When SnGeSeTe (Pm) is calculated with LDA (remark: doubtful: the gap is so narrow that the bands may be inverted), the hole mass (harmonic mean over directions) is 0.224 m_e.